DFT results

According to r2SCAN, an O atom (bonded to 1 In, 1 Ga and 2 Zn; to 1 In, 1 Ga and 1 Zn without the defect; 3.79 Å from the defect) at interstitial H (charge -1; as a hydroxyl; nearest metals Zn at 2.3 Å, Zn at 2.7 Å, Zn at 2.7 Å, Ga at 2.8 Å and In at 2.8 Å) in non-crystalline In–Ga–Zn oxide with [In]:[Ga]:[Zn] = 1:1:4 (remark: not checked against measurements; a learned potential made the glass; metals trap two of the electrons, and in HSE06 such forms are almost never as stable as charge +1; includes a lasting rearrangement of the glass; without the cell's charged background, about 0.2 eV higher per unit of positive charge; with the core hole its sign may differ) has an initial-state O 1s binding energy relative to the average for oxygen in the defect-free film of 0.63 eV and an O 1s binding energy shift without final-state effects, relative to the same atom in the absence of the defect of 0.71 eV.
According to r2SCAN, an O atom (bonded to 1 Ga and 2 Zn; 2.40 Å from the defect) at an O vacancy holding two H (charge 0; as two H on metals; the missing O was bonded to 1 Ga and 3 Zn; nearest metals Ga at 1.6 Å, Zn at 2.1 Å, Zn at 2.2 Å, Zn at 2.7 Å and Zn at 3.4 Å) in amorphous In-Ga-Zn oxide (In:Ga:Zn = 1:3:6) (remark: not checked against measurements; a learned potential made the glass; with the core hole its sign may differ) has an initial-state O 1s binding energy relative to the average for oxygen in the defect-free film of -0.45 eV and an O 1s binding energy shift without final-state effects, relative to the same atom in the absence of the defect of -0.10 eV.
According to r2SCAN, an O atom (bonded to 1 In and 2 Ga; 2.92 Å from the defect) at an O vacancy holding one H (charge -1; as H on metal; the missing O was bonded to 4 Ga; nearest metals Ga at 1.4 Å, Ga at 1.8 Å, Ga at 2.3 Å, Ga at 2.5 Å and Ga at 3.3 Å) in amorphous In-Ga oxide (In:Ga = 1:5) (remark: not checked against measurements; a learned potential made the glass; it may ionize in a larger cell; metals trap two of the electrons, and in HSE06 such forms are almost never as stable as charge +1; without the cell's charged background, about 0.2 eV higher per unit of positive charge; with the core hole its sign may differ) has an initial-state O 1s binding energy relative to the average for oxygen in the defect-free film of 0.07 eV and an O 1s binding energy shift without final-state effects, relative to the same atom in the absence of the defect of -0.25 eV.
At the r2SCAN level, an O atom (bonded to 1 In and 2 Ga; 2.74 Å from the defect) at an O vacancy with one H 2.4 Å away (charge -1; as H on metal; the missing O was bonded to 1 Ga and 2 Zn; the metals nearest to the vacant site are Zn at 1.5 Å, Ga at 1.6 Å, Zn at 1.6 Å, Zn at 3.5 Å and Ga at 3.6 Å) in amorphous InGaZnO4 of low density (5.24 g/cm³) (remark: not checked against measurements; a learned potential made the glass; metals trap two of the electrons, and in HSE06 such forms are almost never as stable as charge +1; without the cell's charged background, about 0.2 eV higher per unit of positive charge; with the core hole its sign may differ) shows an initial-state O 1s binding energy relative to the average for oxygen in the defect-free film of -0.78 eV and an O 1s binding energy shift without final-state effects, relative to the same atom in the absence of the defect of -0.20 eV.
At the r2SCAN level, an O atom (bonded to 1 In and 3 Zn; 3.05 Å from the defect) at an O vacancy (charge 0; the missing O was bonded to 2 In and 1 Zn; nearest metals In at 2.0 Å, In at 2.1 Å, Zn at 2.6 Å, Zn at 2.8 Å and Zn at 3.4 Å) in amorphous indium zinc oxide with an atomic In:Zn ratio of 1:3 (remark: not checked against measurements; a learned potential made the glass; it may ionize in a larger cell; with the core hole its sign may differ) shows an initial-state O 1s binding energy relative to the average for oxygen in the defect-free film of 0.23 eV and an O 1s binding energy shift without final-state effects, relative to the same atom in the absence of the defect of 0.00 eV.
At the r2SCAN level, an O atom (bonded to 2 In and 1 Ga; 3.89 Å from the defect) at an O vacancy holding two H (charge +2; as one H on metal and a hydroxyl; the missing O was bonded to 1 In and 2 Ga; nearest metals Ga at 1.9 Å, In at 1.9 Å, Ga at 3.1 Å, Ga at 3.2 Å and Ga at 3.6 Å) in non-crystalline In–Ga–Zn oxide with [In]:[Ga]:[Zn] = 2:3:1 (remark: not checked against measurements; a learned potential made the glass; includes a lasting rearrangement of the glass; without the cell's charged background, about 0.2 eV higher per unit of positive charge; with the core hole its sign may differ) shows an initial-state O 1s binding energy relative to the average for oxygen in the defect-free film of -0.06 eV and an O 1s binding energy shift without final-state effects, relative to the same atom in the absence of the defect of -0.03 eV.
At the r2SCAN level, an O atom (bonded to 3 In and 2 Zn; to 3 In and 1 Zn without the defect; 3.11 Å from the defect) at interstitial H (charge -1; as H on metal; nearest metals Zn at 1.7 Å, Zn at 1.7 Å, Zn at 2.1 Å, In at 3.4 Å and Zn at 3.5 Å) in amorphous indium zinc oxide with an atomic In:Zn ratio of 1:1 (remark: not checked against measurements; a learned potential made the glass; usually not the lowest form at this charge; includes a lasting rearrangement of the glass; without the cell's charged background, about 0.2 eV higher per unit of positive charge; with the core hole its sign may differ) shows an initial-state O 1s binding energy relative to the average for oxygen in the defect-free film of 0.10 eV and an O 1s binding energy shift without final-state effects, relative to the same atom in the absence of the defect of 0.45 eV.
According to r2SCAN, an O atom (bonded to 2 In and 2 Zn; 3.29 Å from the defect) at an O vacancy holding one H (charge -1; as H on metal; the missing O was bonded to 2 In and 2 Zn; nearest metals Zn at 1.8 Å, In at 1.8 Å, Zn at 2.3 Å, In at 2.3 Å and Zn at 3.3 Å) in amorphous In-Zn oxide (In:Zn = 2:1) (remark: not checked against measurements; a learned potential made the glass; the structure isn't a minimum in HSE06; it may ionize in a larger cell; metals trap two of the electrons, and in HSE06 such forms are almost never as stable as charge +1; without the cell's charged background, about 0.2 eV higher per unit of positive charge; with the core hole its sign may differ) has an initial-state O 1s binding energy relative to the average for oxygen in the defect-free film of -0.15 eV and an O 1s binding energy shift without final-state effects, relative to the same atom in the absence of the defect of -0.28 eV.
According to r2SCAN, an O atom (bonded to 3 Ga; 2.84 Å from the defect) at interstitial H (charge -1; as a hydroxyl; nearest metals Ga at 2.4 Å, Ga at 2.6 Å, Ga at 2.6 Å, Ga at 2.7 Å and Ga at 2.8 Å) in amorphous-phase Ga2O3 (remark: not checked against measurements; a learned potential made the glass; metals trap two of the electrons; includes a lasting rearrangement of the glass; without the cell's charged background, about 0.2 eV higher per unit of positive charge; with the core hole its sign may differ) has an initial-state O 1s binding energy relative to the average for oxygen in the defect-free film of 0.30 eV and an O 1s binding energy shift without final-state effects, relative to the same atom in the absence of the defect of 0.20 eV.
According to r2SCAN, an O atom (bonded to 2 Ga and 1 Zn; 3.10 Å from the defect) at interstitial H (charge +1; as a hydroxyl; nearest metals Ga at 2.4 Å, Zn at 2.6 Å, Zn at 2.9 Å, Ga at 3.2 Å and Zn at 3.2 Å) in amorphous gallium zinc oxide with an atomic Ga:Zn ratio of 1:1 (remark: not checked against measurements; a learned potential made the glass; includes a lasting rearrangement of the glass; without the cell's charged background, about 0.2 eV higher per unit of positive charge; with the core hole its sign may differ) has an initial-state O 1s binding energy relative to the average for oxygen in the defect-free film of 0.29 eV and an O 1s binding energy shift without final-state effects, relative to the same atom in the absence of the defect of -0.03 eV.
According to r2SCAN, an O atom (bonded to 3 In; to 4 In without the defect; 2.71 Å from the defect) at interstitial H (charge -1; as a hydroxyl; nearest metals In at 2.6 Å, In at 2.7 Å, In at 2.7 Å, In at 2.8 Å and In at 2.9 Å) in amorphous-phase In2O3 (remark: not checked against measurements; a learned potential made the glass; it may ionize in a larger cell; metals trap two of the electrons, and in HSE06 such forms are almost never as stable as charge +1; includes a lasting rearrangement of the glass; without the cell's charged background, about 0.2 eV higher per unit of positive charge; with the core hole its sign may differ) has an initial-state O 1s binding energy relative to the average for oxygen in the defect-free film of -0.25 eV and an O 1s binding energy shift without final-state effects, relative to the same atom in the absence of the defect of -0.44 eV.
At the r2SCAN level, an O atom (bonded to 1 Ga and 2 Zn; 2.51 Å from the defect) at an O vacancy (charge +2; the missing O was bonded to 1 Ga and 3 Zn; nearest metals Zn at 2.0 Å, Zn at 2.4 Å, Zn at 2.6 Å, Ga at 2.6 Å and Zn at 3.0 Å) in amorphous gallium zinc oxide with an atomic Ga:Zn ratio of 1:5 (remark: not checked against measurements; a learned potential made the glass; without the cell's charged background, about 0.2 eV higher per unit of positive charge; with the core hole its sign may differ) shows an initial-state O 1s binding energy relative to the average for oxygen in the defect-free film of 0.14 eV and an O 1s binding energy shift without final-state effects, relative to the same atom in the absence of the defect of 0.08 eV.
At the r2SCAN level, an O atom (bonded to 4 In; 2.86 Å from the defect) at interstitial H (charge -1; as a hydroxyl; nearest metals In at 2.6 Å, In at 2.6 Å, Ga at 2.8 Å, Ga at 2.9 Å and In at 2.9 Å) in amorphous In-Ga oxide (In:Ga = 2:1) (remark: not checked against measurements; a learned potential made the glass; it may ionize in a larger cell; metals trap two of the electrons, and in HSE06 such forms are almost never as stable as charge +1; includes a lasting rearrangement of the glass; without the cell's charged background, about 0.2 eV higher per unit of positive charge; with the core hole its sign may differ) shows an initial-state O 1s binding energy relative to the average for oxygen in the defect-free film of -0.43 eV and an O 1s binding energy shift without final-state effects, relative to the same atom in the absence of the defect of 0.02 eV.
At the r2SCAN level, an O atom (neighbours Ga at 1.88 Å (which has 5 O), Ga at 2.01 Å (6 O), In at 2.17 Å (6 O), In at 2.34 Å (6 O); 2.69 Å from the defect) at an O vacancy (charge +2; the missing O was bonded to 1 In and 2 Ga; nearest metals Ga at 2.1 Å, In at 2.1 Å, Ga at 2.2 Å, Ga at 2.6 Å and Ga at 3.4 Å) in amorphous In-Ga oxide (In:Ga = 1:2) (remark: not checked against measurements; a learned potential made the glass; without the cell's charged background, about 0.2 eV higher per unit of positive charge; with the core hole its sign may differ) shows an initial-state O 1s binding energy relative to the average for oxygen in the defect-free film of 0.34 eV and an O 1s binding energy shift without final-state effects, relative to the same atom in the absence of the defect of 0.88 eV.
At the r2SCAN level, an O atom (bonded to 3 In and 1 Zn; 2.88 Å from the defect) at an O vacancy holding one H (charge -1; as H on metal; the missing O was bonded to 3 In and 1 Ga; nearest metals Ga at 1.8 Å, In at 2.2 Å, In at 2.4 Å, In at 2.5 Å and Ga at 3.4 Å) in amorphous In-Ga-Zn oxide (In:Ga:Zn = 2:1:2) (remark: not checked against measurements; a learned potential made the glass; it may ionize in a larger cell; metals trap two of the electrons, and in HSE06 such forms are almost never as stable as charge +1; without the cell's charged background, about 0.2 eV higher per unit of positive charge; with the core hole its sign may differ) shows an initial-state O 1s binding energy relative to the average for oxygen in the defect-free film of -0.11 eV and an O 1s binding energy shift without final-state effects, relative to the same atom in the absence of the defect of -0.23 eV.
At the r2SCAN level, an O atom (neighbours In at 2.05 Å (which has 5 O), In at 2.09 Å (6 O), In at 2.19 Å (6 O); 2.94 Å from the defect) at an O vacancy (charge 0; the missing O was bonded to 1 In, 2 Ga and 1 Zn; nearest metals Ga at 1.6 Å, Ga at 1.6 Å, In at 2.2 Å, Zn at 2.4 Å and In at 3.7 Å) in amorphous In-Ga-Zn oxide (In:Ga:Zn = 2:1:1) (remark: not checked against measurements; a learned potential made the glass; with the core hole its sign may differ) shows an initial-state O 1s binding energy relative to the average for oxygen in the defect-free film of 0.17 eV and an O 1s binding energy shift without final-state effects, relative to the same atom in the absence of the defect of 0.26 eV.
According to r2SCAN, an O atom (bonded to 3 In and 1 Ga; 2.98 Å from the defect) at interstitial H (charge +1; as a hydroxyl; nearest metals In at 2.6 Å, Ga at 2.7 Å, In at 2.7 Å, In at 3.3 Å and In at 3.4 Å) in amorphous In-Ga-Zn oxide (In:Ga:Zn = 10:1:1) (remark: not checked against measurements; a learned potential made the glass; includes a lasting rearrangement of the glass; without the cell's charged background, about 0.2 eV higher per unit of positive charge; with the core hole its sign may differ) has an initial-state O 1s binding energy relative to the average for oxygen in the defect-free film of 0.39 eV and an O 1s binding energy shift without final-state effects, relative to the same atom in the absence of the defect of 0.11 eV.
According to r2SCAN, an O atom (bonded to 1 In, 1 Ga and 1 Zn; 3.25 Å from the defect) at an O vacancy holding two H (charge 0; as one H on metal and a hydroxyl; the missing O was bonded to 2 In and 1 Ga; nearest metals Ga at 1.9 Å, In at 2.3 Å, In at 2.5 Å, Zn at 3.2 Å and Zn at 3.8 Å) in amorphous In-Ga-Zn oxide (In:Ga:Zn = 5:1:6) (remark: not checked against measurements; a learned potential made the glass; it may ionize in a larger cell; with the core hole its sign may differ) has an initial-state O 1s binding energy relative to the average for oxygen in the defect-free film of -0.26 eV and an O 1s binding energy shift without final-state effects, relative to the same atom in the absence of the defect of -0.07 eV.
At the r2SCAN level, an O atom (bonded to 2 Ga and 2 Zn; 2.98 Å from the defect) at an O vacancy holding one H (charge +1; as H on metal; the missing O was bonded to 2 Ga and 1 Zn; nearest metals Zn at 1.9 Å, Ga at 2.0 Å, Ga at 2.4 Å, Zn at 3.2 Å and Ga at 3.3 Å) in amorphous gallium zinc oxide with an atomic Ga:Zn ratio of 1:2 (remark: not checked against measurements; a learned potential made the glass; without the cell's charged background, about 0.2 eV higher per unit of positive charge; with the core hole its sign may differ) shows an initial-state O 1s binding energy relative to the average for oxygen in the defect-free film of 0.04 eV and an O 1s binding energy shift without final-state effects, relative to the same atom in the absence of the defect of 0.13 eV.
At the r2SCAN level, an O atom (bonded to 3 In; 3.09 Å from the defect) at interstitial H (charge -1; as a hydroxyl; nearest metals In at 2.5 Å, In at 2.5 Å, In at 2.6 Å, In at 2.9 Å and In at 2.9 Å) in amorphous In-Zn oxide (In:Zn = 5:1) (remark: not checked against measurements; a learned potential made the glass; the structure isn't a minimum in HSE06; it may ionize in a larger cell; metals trap two of the electrons, and in HSE06 such forms are almost never as stable as charge +1; includes a lasting rearrangement of the glass; without the cell's charged background, about 0.2 eV higher per unit of positive charge; with the core hole its sign may differ) shows an initial-state O 1s binding energy relative to the average for oxygen in the defect-free film of -0.04 eV and an O 1s binding energy shift without final-state effects, relative to the same atom in the absence of the defect of 0.06 eV.
At the r2SCAN level, an O atom (bonded to 2 In and 1 Zn; to 3 In and 1 Zn without the defect; 3.74 Å from the defect) at an O vacancy (charge 0; the missing O was bonded to 1 In, 1 Ga and 1 Zn; nearest metals In at 1.8 Å, Ga at 2.5 Å, Zn at 2.6 Å, Zn at 2.7 Å and In at 3.3 Å) in non-crystalline In–Ga–Zn oxide with [In]:[Ga]:[Zn] = 3:2:1 (remark: not checked against measurements; a learned potential made the glass; it may ionize in a larger cell; with the core hole its sign may differ) shows an initial-state O 1s binding energy relative to the average for oxygen in the defect-free film of -0.53 eV and an O 1s binding energy shift without final-state effects, relative to the same atom in the absence of the defect of -0.35 eV.
At the r2SCAN level, an O atom (bonded to 4 In; to 3 In without the defect; 3.82 Å from the defect) at interstitial H (charge +1; as a hydroxyl; nearest metals Ga at 2.3 Å, Ga at 2.5 Å, In at 2.7 Å, In at 2.8 Å and Ga at 3.3 Å) in amorphous indium gallium oxide with an atomic In:Ga ratio of 1:1 (remark: not checked against measurements; a learned potential made the glass; includes a lasting rearrangement of the glass; without the cell's charged background, about 0.2 eV higher per unit of positive charge; with the core hole its sign may differ) shows an initial-state O 1s binding energy relative to the average for oxygen in the defect-free film of 0.08 eV and an O 1s binding energy shift without final-state effects, relative to the same atom in the absence of the defect of 0.51 eV.
At the r2SCAN level, an O atom (bonded to 3 In and 1 Zn; to 2 In and 2 Zn without the defect; 3.80 Å from the defect) at interstitial H (charge -1; as a hydroxyl; nearest metals Zn at 2.3 Å, Zn at 2.3 Å, Zn at 2.6 Å, In at 2.6 Å and In at 2.6 Å) in amorphous indium zinc oxide with an atomic In:Zn ratio of 1:5 (remark: not checked against measurements; a learned potential made the glass; metals trap two of the electrons, and in HSE06 such forms are almost never as stable as charge +1; without the cell's charged background, about 0.2 eV higher per unit of positive charge; with the core hole its sign may differ) shows an initial-state O 1s binding energy relative to the average for oxygen in the defect-free film of -0.35 eV and an O 1s binding energy shift without final-state effects, relative to the same atom in the absence of the defect of -0.43 eV.
At the r2SCAN level, an O atom (of a hydroxyl; neighbours Zn at 1.97 Å (which has 4 O), Zn at 2.13 Å (5 O), In at 2.41 Å (6 O); H at 0.972 Å; 0.97 Å from the defect) at interstitial H (charge -1; as a hydroxyl; nearest metals Zn at 2.5 Å, Zn at 2.5 Å, In at 2.7 Å, In at 2.9 Å and Zn at 3.0 Å) in amorphous indium zinc oxide with an atomic In:Zn ratio of 1:2 (remark: not checked against measurements; a learned potential made the glass; it may ionize in a larger cell; metals trap two of the electrons, and in HSE06 such forms are almost never as stable as charge +1; includes a lasting rearrangement of the glass; without the cell's charged background, about 0.2 eV higher per unit of positive charge; with the core hole its sign may differ) shows an initial-state O 1s binding energy relative to the average for oxygen in the defect-free film of 1.22 eV and an O 1s binding energy shift without final-state effects, relative to the same atom in the absence of the defect of 1.75 eV.